Calculated properties

tetragonal V6Cr3MoAl2 (I4mm) by GGA-PBEsol => DOS within ~0.4 eV of E_F 0.885 states/eV per atom, G_Hill 72.30 GPa, Young's modulus (Voigt–Reuss–Hill average) 193.2 GPa, frequency of the highest optical mode at Γ in the computed cell 376.1 cm-1, alloy formation enthalpy from the P4/mmm parent compounds V3Cr2Al and V3Mo2Al 13.13 meV/atom, Poisson's ratio (Voigt–Reuss–Hill average) 0.336
Y3PdZn3Si2 (P31m) by r²SCAN => DOS within ~0.4 eV of E_F 0.391 states/eV per atom
tetragonal PtAu2Zn (P4/mmm), point defect Zn_Pt^0, supercell size: 32 atoms by GGA-PBEsol => DOS within ~0.4 eV of E_F 0.230 states/eV per atom
tetragonal CaZn3Ga (I4mm), point defect In_Ga, 1 of 5 replaced by HSE => DOS within ~0.4 eV of E_F 0.354 states/eV per atom
hexagonal Mg2Cu3Ge (P6_3/mmc), point defect Cd_Mg, 1 of 12 replaced by DFT-LDA => DOS within ~0.4 eV of E_F 0.206 states/eV per atom
Ta3Mo3S5NSe6, ultrathin sheet, two solute atoms near each other by DFT-LDA (remark: doubtful: the cells may differ in a second way, such as a distortion that only some of them made, so their differences needn't come from the stated change) => DOS within ~0.4 eV of E_F 0.429 states/eV per atom
monoclinic ZrTaSn2S8 (P2/m), point defect Sn_i^0, supercell size: 24 atoms by HSEsol => DOS within ~0.4 eV of E_F 0.192 states/eV per atom
Sc3FeSi3 (C2/m), Hf substituting for Sc (10-fold site), 1 in 18 by GGA-PBEsol => DOS within ~0.4 eV of E_F 0.638 states/eV per atom
rhombohedral Ag2Cu7 (R-3), point defect Au_Cu (next to 6 Ag and 6 Cu), 1 of 28 replaced by HSE12s => DOS within ~0.4 eV of E_F 0.224 states/eV per atom
Hf2WCr3 (R-3m), Zr substituting for Hf, 25% Zr by DFT-LDA => DOS within ~0.4 eV of E_F 0.675 states/eV per atom
4H-NbSe2, point defect Cl_Se (site 1 of 4), 1 of 24 replaced by rev-vdW-DF2 => DOS within ~0.4 eV of E_F 0.728 states/eV per atom
tetragonal RuCoCu2Al4 (P4mm), point defect Sn_Al (next to 6 Al, 4 Co and 4 Cu), 1 of 16 replaced by r²SCAN => DOS within ~0.4 eV of E_F 0.263 states/eV per atom, spin polarisation in the vicinity of the Fermi level 2.62 %, total magnetization of the cell 2.105 Bohr magnetons, maximum spin magnetic moment on a single atom 0.788 Bohr magnetons
Ru5Co3Ge2Si6 (P4mm) by r²SCAN => DOS within ~0.4 eV of E_F 0.227 states/eV per atom, spin polarisation in the vicinity of the Fermi level 1.19 %, maximum spin magnetic moment on a single atom 1.100 Bohr magnetons
rhombohedral NbW3Al2N6 (R3), point defect C_N (site 3 of 4), dopant: C, 16.7% by PBEsol+SOC => DOS within ~0.4 eV of E_F 0.381 states/eV per atom
Pt2Co3Cu3 (C222) by PBEsol+SOC => DOS within ~0.4 eV of E_F 1.133 states/eV per atom, maximum spin magnetic moment on a single atom 1.718 Bohr magnetons, maximum absolute site-resolved orbital moment m_orb 0.095 Bohr magnetons
MnPd6Al (P4/mmm) by BEEF-vdW => DOS within ~0.4 eV of E_F 0.793 states/eV per atom, spin polarisation in the vicinity of the Fermi level 1.62 %, maximum spin magnetic moment on a single atom 3.896 Bohr magnetons
TiN, point defect Pd_Ti, dopant: Pd, 6.25% by HSE => DOS within ~0.4 eV of E_F 0.350 states/eV per atom
B8 AlAs by rev-vdW-DF2 (remark: doubtful) => DOS within ~0.4 eV of E_F 0.290 states/eV per atom
monoclinic ordered Hf0.5Ti0.5Se2 (P2/m), point defect Ta_Ti, 1 of 4 replaced by r²SCAN => DOS within ~0.4 eV of E_F 0.327 states/eV per atom
orthorhombic MoPd5 (Cmmm) by r2SCAN-L => DOS within ~0.4 eV of E_F 0.943 states/eV per atom
cubic Cr4SnS8 (F-43m) by DFT-LDA => DOS within ~0.4 eV of E_F 0.348 states/eV per atom, spin polarisation in the vicinity of the Fermi level 66.27 %, maximum spin magnetic moment on a single atom 2.832 Bohr magnetons
hexagonal Sc4InGeC2 (P-6m2), point defect V_Ge^0, supercell size: 32 atoms by HSE => DOS within ~0.4 eV of E_F 0.319 states/eV per atom
hexagonal Zr5ZnSn3 (P6_3/mcm), point defect Hg_Zn, 1 of 4 replaced by r2SCAN+SOC => DOS within ~0.4 eV of E_F 0.691 states/eV per atom
tetragonal Nb5Se4 (I4/m), point defect Rh_Nb (12-fold site), 1 of 15 replaced by HSE => DOS within ~0.4 eV of E_F 0.387 states/eV per atom
orthorhombic YRu2GeC (Cmcm), point defect La_Y, dopant: La, 16.7% by GGA-PBEsol => DOS within ~0.4 eV of E_F 0.614 states/eV per atom
triclinic Y6As2Sb3Bi (P-1), point defect Se_Sb (site 2 of 2), 1 of 12 replaced by HSE => DOS within ~0.4 eV of E_F 0.108 states/eV per atom
HfZr2C2N (P3m1) by GGA-PBEsol => DOS within ~0.4 eV of E_F 0.184 states/eV per atom
WC-type TaN, point defect Ti_Ta, 1 of 18 replaced by GGA-PBEsol => DOS within ~0.4 eV of E_F 0.226 states/eV per atom
tetragonal Pd2AgZn (P4/mmm) by DFT-LDA => DOS within ~0.4 eV of E_F 0.265 states/eV per atom
cubic CaYAgIn (F-43m), point defect Ge_In, 1 of 8 replaced by GGA-PBEsol => DOS within ~0.4 eV of E_F 0.523 states/eV per atom
cubic Ti2Ir6B (Fm-3m) by DFT-LDA => DOS within ~0.4 eV of E_F 0.397 states/eV per atom
tetragonal Ca2ScPd4Ge3 (P-4m2) by r2SCAN+SOC => DOS within ~0.4 eV of E_F 0.535 states/eV per atom